Calculated properties

1. NbIrCo$_{4}$ (F$\bar{4}$3m), Ni substitutional on Co, 1 in 16: DFT-HSE06 (remark: doubtful: the run may have ended in a false, metastable or unconverged electronic or spin state) substitutional energy -0.70 eV
2. ordered Ba$_{0.5}$Sr$_{1.5}$Au$_{2}$Sn (C2): SCAN+rVV10 average DOS within approximately ±0.4 eV of the Fermi level 0.330 states/eV per atom
3. LaOAt, S substitutional on O in a sheet, 1 in 8: DFT-PBEsol IP 5.86 eV
4. ordered In$_{0.5}$Ga$_{0.5}$P$_{0.5}$Sb$_{0.5}$ (P3m1), Te substitutional on Sb, 1 in 9: DFT-PBEsol (remark: doubtful) substitutional energy 0.05 eV
5. K$_{2}$PbSnGeSe$_{4}$ (Cm): B3PW91 calculated bandgap energy 1.72 eV
6. ordered Sr$_{0.5}$Ca$_{0.5}$Y$_{2}$S$_{4}$ (R3m): DFT-r2SCAN lattice constant a 8.123 Å, unit cell dimension c 20.32 Å
7. CaSc$_{4}$Zn$_{5}$(101) surface (P4/mmm), 13.2 Å film: HISS work function Φ 3.45 eV
8. Ag$_{2}$In$_{4}$AsPTe$_{4}$ (C222): LAK harmonic average of the effective mass of holes over crystal directions 0.155 m_e
9. Ta3Ni4 (I4/mmm), (100) surface, 6.3 Å film: DFT-HSE06 (remark: doubtful: it includes the strain energy of another functional's geometry) specific surface energy 3.13 J/m²
10. Ta$_{4}$Nb$_{4}$Mo, (110) slab, about 14 Å thick (on the ordered crystal's own axes), with V for the outermost Nb: DFT-PBEsol work function Φ 4.55 eV
11. ordered Mg$_{0.25}$Hg$_{0.5}$Zn$_{0.25}$S(11$\bar{2}$0) surface (R3m), 10.1 Å film: HISS E$_{vac}$ − E$_{CBM}$ 4.02 eV
12. NbRhAu (I4mm), neutral antisite Rh on the Au sublattice, 27-atom cell, from the pure elements: DFT-HSE06 (remark: doubtful: it includes the strain energy of another functional's geometry) defect formation energy -0.60 eV